Computed values

Task: estimate the DFT (r2SCAN) result for CrBO3 [R-3c].
Answer: shear modulus μ 125 GPa and Young's modulus E 314 GPa

Task: estimate the DFT (r2SCAN) result for Ir2HfSi [Pnma].
Answer: shear modulus μ 92 GPa and Young's modulus E 247 GPa